| compound | symmetry | case | method | remark | result |
|---|---|---|---|---|---|
| CaRhMnSi2 | I-4m2 | - | r2SCAN+rVV10 | - | average DOS within approximately ±0.2 eV of the Fermi level 0.347 states/eV per atom; spin polarization ratio near the Fermi energy 15.75 %; largest single-site spin moment (m_max) 3.101 Bohr magnetons |
| tetragonal intermetallic Zr₂Sn | I4/mmm, tetragonal | - | DFT-PBEsol | - | average DOS within approximately ±0.2 eV of the Fermi level 0.816 states/eV per atom; Fermi velocity averaged over the Fermi surface 2.807 10⁵ m/s; Voigt–Reuss–Hill shear modulus 46.76 GPa; isotropic Young's modulus in the Voigt–Reuss–Hill (VRH) scheme 123.0 GPa; C11 149.4 GPa; C12 116.9 GPa |
| rhombohedral intermetallic Ag₂Cu₃ | R3̄m, rhombohedral | - | DFT-r2SCAN | - | average DOS within approximately ±0.2 eV of the Fermi level 0.262 states/eV per atom; polarization-averaged intraband plasma energy 6.910 eV; intraband plasma frequency ωp (E ∥ ab) 7.222 eV; c-axis Drude plasma frequency 6.239 eV; orientation-averaged ρλ product 10.62 10⁻¹⁶ Ω m²; basal-plane ρλ 9.714 10⁻¹⁶ Ω m² |
| HfPtGa | P63/mmc | - | r2SCAN+SOC | - | average DOS within approximately ±0.2 eV of the Fermi level 0.582 states/eV per atom |
| orthorhombic intermetallic VNi | Cmmm, orthorhombic | - | DFT (LDA) | - | average DOS within approximately ±0.2 eV of the Fermi level 1.258 states/eV per atom; Fermi velocity averaged over the Fermi surface 2.235 10⁵ m/s |
| rhombohedral intermetallic Ir₂CuAl₄ | R3̄m, rhombohedral | shear strain of +0.75% between the [11̄00] and [112̄0] directions | DFT-HSE06 | - | average DOS within approximately ±0.2 eV of the Fermi level 0.175 states/eV per atom; strain-induced change in total energy 0.237 meV/atom; stress in shear 0.679 GPa |
| tetragonal intermetallic Hf₂W | I4/mmm, tetragonal | - | DFT-r2SCAN | - | average DOS within approximately ±0.2 eV of the Fermi level 1.277 states/eV per atom; Fermi velocity averaged over the Fermi surface 3.671 10⁵ m/s |
| zinc-blende SnGe | - | -2.25% (110) biaxial strain | DFT-PBEsol | - | average DOS within approximately ±0.2 eV of the Fermi level 0.048 states/eV per atom; strain-induced change in total energy 10.30 meV/atom; mean in-plane stress σ∥ (positive = tensile) -2.513 GPa |
| hexagonal intermetallic YNiRh | P6̄m2, hexagonal | - | BEEF-vdW | doubtful: the average over energy may be far from the value at the Fermi level itself, and can even change the other way | average DOS within approximately ±0.2 eV of the Fermi level 0.451 states/eV per atom |
| orthorhombic zirconium niobium nitride Zr₂NbN₃ | Immm, orthorhombic | - | DFT-HSE06 | - | average DOS within approximately ±0.2 eV of the Fermi level 0.272 states/eV per atom |
| VTiCN | R3m | at 2.5 GPa | r2SCAN+rVV10 | - | average DOS within approximately ±0.2 eV of the Fermi level 0.405 states/eV per atom; Fermi velocity averaged over the Fermi surface 4.439 10⁵ m/s |
| In3AlN3P | P3m1 | - | SOGGA | - | average DOS within approximately ±0.2 eV of the Fermi level 0.114 states/eV per atom |
| Zn5InGe | P4/mmm | on the lattice of Au5InGe | DFT-r2SCAN | doubtful | average DOS within approximately ±0.2 eV of the Fermi level 0.260 states/eV per atom |
| tetragonal Sc₂SbSe | P4/mmm, tetragonal | cell parameters taken from Sc₂AsSe | DFT-PBEsol | - | average DOS within approximately ±0.2 eV of the Fermi level 0.384 states/eV per atom; Fermi velocity averaged over the Fermi surface 6.242 10⁵ m/s |
| cubic intermetallic ScZrNi₂ | Fm3̄m, cubic | cell parameters taken from ScZrRu₂ | TM | - | average DOS within approximately ±0.2 eV of the Fermi level 0.924 states/eV per atom; Fermi velocity averaged over the Fermi surface 3.860 10⁵ m/s; largest single-site spin moment (m_max) 0.000 Bohr magnetons |
| tetragonal intermetallic Nb₅Fe | P4/mmm, tetragonal | (001) in-plane biaxial strain of +1.6%, no out-of-plane cell relaxation | PBEsol+SOC | - | average DOS within approximately ±0.2 eV of the Fermi level 1.061 states/eV per atom; largest single-site spin moment (m_max) 1.371 Bohr magnetons; maximum absolute local orbital moment 0.040 Bohr magnetons |
| tetragonal intermetallic CuPt₄ | I4/m, tetragonal | -1.6% (001) biaxial strain | DFT-r2SCAN | - | average DOS within approximately ±0.2 eV of the Fermi level 1.163 states/eV per atom; strain-induced change in total energy 4.384 meV/atom; mean in-plane stress σ∥ (positive = tensile) -3.349 GPa |
| MoVP | P-62m | on the lattice of NbVP | HISS | - | average DOS within approximately ±0.2 eV of the Fermi level 0.490 states/eV per atom |
| cubic intermetallic ScHfRuCu | F4̄3m, cubic | - | HISS+SOC | - | average DOS within approximately ±0.2 eV of the Fermi level 0.384 states/eV per atom; Fermi velocity averaged over the Fermi surface 6.246 10⁵ m/s |
| Ti2InN | R3m | - | DFT-HSE06 | - | average DOS within approximately ±0.2 eV of the Fermi level 0.409 states/eV per atom; Fermi velocity averaged over the Fermi surface 3.844 10⁵ m/s |
| orthorhombic intermetallic La₂PtNiZn₄ | Amm2, orthorhombic | cell parameters taken from La₂PtAuZn₄ | r2SCAN+SOC | - | average DOS within approximately ±0.2 eV of the Fermi level 0.518 states/eV per atom |
| VGeO4 | I-4 | -1% uniaxial strain along [001] | DFT-PBEsol | - | average DOS within approximately ±0.2 eV of the Fermi level 0.450 states/eV per atom; spin polarization ratio near the Fermi energy 99.97 %; largest single-site spin moment (m_max) 0.738 Bohr magnetons; strain-induced change in total energy 0.263 meV/atom; σ (uniaxial, tension positive) -0.346 GPa |
| tetragonal intermetallic LaHf₂Zn | P4/mmm, tetragonal | - | MS-PBEl | - | average DOS within approximately ±0.2 eV of the Fermi level 0.666 states/eV per atom; Fermi velocity averaged over the Fermi surface 3.370 10⁵ m/s |
| hexagonal intermetallic PtIr₂Cu₃ | P6̄m2, hexagonal | cell parameters taken from PtNi₂Cu₃ | rSCAN | - | average DOS within approximately ±0.2 eV of the Fermi level 0.917 states/eV per atom |
| trigonal barium magnesium copper phosphide BaMgCu₂P₂ | P3̄m1, trigonal | +1% (112̄0) biaxial strain | DFT-PBEsol | - | average DOS within approximately ±0.2 eV of the Fermi level 0.116 states/eV per atom; strain-induced change in total energy 1.763 meV/atom; mean in-plane stress σ∥ (positive = tensile) 1.513 GPa |
| orthorhombic intermetallic Zr₂Fe₂Al | Immm, orthorhombic | uniaxial strain ∥ [100]: +3% | HSE12 | - | average DOS within approximately ±0.2 eV of the Fermi level 0.402 states/eV per atom; strain-induced change in total energy 7.716 meV/atom; σ (uniaxial, tension positive) 5.429 GPa |
| Mg6AlIn | P4/mmm | - | DFT-PBEsol | - | average DOS within approximately ±0.2 eV of the Fermi level 0.425 states/eV per atom |
| monoclinic Y₂Sc₂Se₃S | Pm, monoclinic | -3% (001) biaxial strain | HISS | - | average DOS within approximately ±0.2 eV of the Fermi level 0.154 states/eV per atom; strain-induced change in total energy 19.32 meV/atom; mean in-plane stress σ∥ (positive = tensile) -4.973 GPa |
| B3GaAs4 | P3m1 | on the lattice of B3GaP4 | DFT-r2SCAN | - | average DOS within approximately ±0.2 eV of the Fermi level 0.101 states/eV per atom |
| cubic intermetallic HfZn₃ | Pm3̄m, cubic | - | DFT (LDA) | - | average DOS within approximately ±0.2 eV of the Fermi level 0.581 states/eV per atom; Fermi velocity averaged over the Fermi surface 4.924 10⁵ m/s; Voigt–Reuss–Hill shear modulus 53.61 GPa; isotropic Young's modulus in the Voigt–Reuss–Hill (VRH) scheme 140.9 GPa; C11 161.4 GPa; C12 109.2 GPa |
| tetragonal intermetallic CrZnAl₂ | I4̄m2, tetragonal | cell parameters taken from WZnAl₂ | WC | - | average DOS within approximately ±0.2 eV of the Fermi level 0.317 states/eV per atom; Fermi velocity averaged over the Fermi surface 1.569 10⁵ m/s; largest single-site spin moment (m_max) 0.000 Bohr magnetons; spin polarization ratio near the Fermi energy -12.45 % |
| cubic intermetallic ScIrCo₄ | F4̄3m, cubic | - | DFT-PBEsol | - | average DOS within approximately ±0.2 eV of the Fermi level 1.003 states/eV per atom; spin polarization ratio near the Fermi energy -64.46 %; largest single-site spin moment (m_max) 1.595 Bohr magnetons |